Calculated properties

| compound | symmetry | system | functional | N(E) within ~0.4 eV of EF [states/eV per atom] |
|---|---|---|---|---|
| RhScTi | P4/nmm | Fe atom occupying a Rh lattice site, 1 in 8 | r2SCAN+rVV10 | 0.863 |
| Pd3In | Pm-3m | Sn substituting for In, 1 in 8 | HSE12s | 0.446 |
| As2AuPd4Sn | Immm | - | GGA-PBEsol | 0.466 |
| B20 AlPt | - | Au atom occupying a Pt lattice site, 1 in 32 | r²SCAN | 0.151 |